{"compound": "Y2InCu3O6", "space_group": "C2/m", "system": "at 4 GPa", "method": "HSE06", "computed lowest direct bandgap [eV]": 3.340}
{"compound": "Ba3SnO", "space_group": "Imma", "method": "HISS+SOC", "remark": "doubtful: the k-points may have missed a band edge, or a crossing of bands", "computed lowest direct bandgap [eV]": 0.435}
{"compound": "Li4CdN2", "space_group": "R-3m", "method": "DD-r2SCANH", "computed lowest direct bandgap [eV]": 2.822}
{"compound": "CdB2O4", "space_group": "Cccm", "system": "-1.6% uniaxial strain along [100]", "method": "PBEsol0+SOC", "computed lowest direct bandgap [eV]": 5.522}